Within ωB97M-V//ωB97X-D3(BJ), gaseous AlH2(OSiMe3) (name: dihydrido(trimethylsiloxo)aluminium) (remark: not checked against measurements) is found to have a vertical IP of 10.04 eV, an adiabatic ionization energy of 9.13 eV, an adiabatic electron affinity of 0.11 eV and a vertical detachment energy of the anion of 1.04 eV.